| formula | system | functional | Eckart tunnelling correction κ for the highest-energy TS at 100 °C | Eckart tunnelling correction κ for the highest-energy TS at 200 °C | Eckart tunnelling correction κ for the highest-energy TS at 300 °C | Eckart tunnelling correction κ for the highest-energy TS at 400 °C |
|---|---|---|---|---|---|---|
| gas-phase ligand exchange Cu(dmap)2 + Zn(C2H5)2 → Cu(C2H5)(dmap) + Zn(C2H5)(dmap) | dmap: 1-dimethylamino-2-propoxide | ωB97M-V//ωB97X-D3(BJ) | 1 | 1 | 1 | 1 |
| gas-phase abstraction Rh(Me-amd)(CO)₂ + F → Rh(CH₃NC(CH₃)NCH₂)(CO)₂ + HF | Me-amd: N,N'-dimethylacetamidinate | ωB97M-V//ωB97X-D3(BJ) | 1 | 1 | 1 | 1 |
| ligand-exchange pathway from GaH₂(C₂H₅) + SiH₄ to GaH₃ + SiH₃CH₂CH₃ in the gas phase | - | ωB97M-V//ωB97X-D3(BJ) | 1.1 | 1.1 | 1 | 1 |
| insertion reaction AlCl₃ + GeH₂ → Al(GeH₂Cl)Cl₂ in the gas phase | - | ωB97M-V//ωB97X-D3(BJ) | 1 | 1 | 1 | 1 |
| the gas-phase abstraction Cu(P(CH3)3)(acac) + CH3 → Cu(P(CH2)(CH3)2)(acac) + CH4 | acac: acetylacetonate | ωB97M-V//ωB97X-D3(BJ) | 14 | 4.5 | 2.7 | 2.1 |
| the gas-phase protolysis Hf(CH3O)Cl3 + CH3OH → Hf(CH3O)2Cl2 + HCl | - | ωB97M-V//ωB97X-D3(BJ) | 1 | 1 | 1 | 1 |
| gas-phase abstraction Ru(cod)(CO)3 + OH → Ru(cyclo[CH2CH2CHCHCH2CHCHCH])(CO)3 + H2O | cod: 1,5-cyclooctadiene | ωB97M-V//ωB97X-D3(BJ) | 1 | 1 | 1 | 1 |
| protonolysis reaction WCl₆(g) + CH₃SH(g) → W(CH₃S)Cl₅(g) + HCl(g) | - | ωB97M-V//ωB97X-D3(BJ) (ωB97X-V for some structures) | 1.2 | 1.1 | 1.1 | 1.1 |
| ligand-exchange pathway from Rh(CH₂CHCH₂)₃ + Zn(C₂H₅)₂ to Rh(CH₂CHCH₂)₂(C₂H₅) + Zn(CH₂CHCH₂)(C₂H₅) in the gas phase | - | ωB97M-V//ωB97X-D3(BJ) | 1 | 1 | 1 | 1 |
| ligand-exchange pathway from SiF₄ + BBr₃ to SiBrF₃ + BBr₂F in the gas phase | - | ωB97M-V//ωB97X-D3(BJ) | 1 | 1 | 1 | 1 |
| protonolysis reaction Ti(OH)F₃(g) + H₂O(g) → Ti(OH)₂F₂(g) + HF(g) | - | ωB97M-V//ωB97X-D3(BJ) | 1 | 1 | 1 | 1 |
| ligand-exchange pathway from NiCl₂ + SiH(CH₃)₃ to NiHCl + SiCl(CH₃)₃ in the gas phase | - | ωB97M-V//ωB97X-D3(BJ) | 1 | 1 | 1 | 1 |